With DFT-PBEsol, we obtain for the Cd$_3$S$_2$Te(10$\bar{1}$0) surface in #186 (film thickness 11.1 Å) an IP of 5.1 eV.
Calculations on the (010) surface of In2MnZr2S6 in C2/m (5.4 Å film) with DFT (r2SCAN) (remark: not the ground state) yield an IP of 4.8 eV.
Calculations on the antifluorite magnesium silicide(111) surface (film thickness 11.0 Å) with DFT (r2SCAN) yield an IP of 3.4 eV.
With hybrid DFT (HSE06), we obtain for the K$_2$TlBr$_3$(001) surface in #71 (film thickness 13.9 Å) an IP of 5.6 eV.
With hybrid DFT (HSE06), we obtain for the RbK2I3 (100) surface in Immm, #71 (10.0 Å film) an IP of 6.0 eV.
Calculations on the (11-20) surface of In2Al2BAs5 in R3m (4.0 Å film) with hybrid DFT (HSE06) yield an IP of 5.6 eV.
Calculations on the TiSnS$_4$(110) surface in #74 (film thickness 10.0 Å) with DFT (r2SCAN) yield an IP of 6.5 eV.
Calculations on the (100) surface of Zn2SiO4 in I-42m (11.8 Å film) with hybrid DFT (HSE06) yield an IP of 8.9 eV.